## reduced-density amorphous InGaZnO4 (ρ = 5.53 g cm⁻³), Ga atom (bonded to 4 O; 3.63 Å from the defect) at interstitial H (charge -1; as H on metal; nearest metals Ga at 1.5 Å, Ga at 2.5 Å, Zn at 2.8 Å, Ga at 3.3 Å and Ga at 3.4 Å)
LAK on r2SCAN geometries results
remark: such values missed their lab check; a learned potential made the glass; usually not the lowest form at this charge; includes a lasting rearrangement of the glass
quadrupole coupling C_Q of ⁷¹Ga: 8.1 MHz